Ti2AlC (P6_3/mmc, hexagonal), Cl_i migration, top of the in-plane migration barrier, (001) plane, Cl in a 3Al+3Ti+1C environment, host Al off-lattice by r2SCAN → minimum Cl-Al distance 2.43 Å, minimum Cl-Ti distance 2.46 Å, minimum Cl-C distance 2.95 Å, off-center displacement of Cl from the vacancy at the nearest ideal Al site 1.74 Å, jump length λ of the chlorine atom 1.84 Å